Computed values

Within GGA-PBEsol, tetragonal ClMgP3Zr2 [#123] is found to have a density of states within about 0.2 eV of the Fermi level of 0.317 states/eV per atom, a shear modulus (Hill average) of 50.62 GPa, a Young's modulus (Hill average) of 129.0 GPa, an elastic constant C11 of 163.6 GPa, an elastic constant C12 of 96.46 GPa and an elastic constant C13 of 29.27 GPa.